[r2SCAN] PbTiO3 in C2/c: calculated least direct gap = 3.11 eV, calculated band gap with spin-orbit coupling = 2.92 eV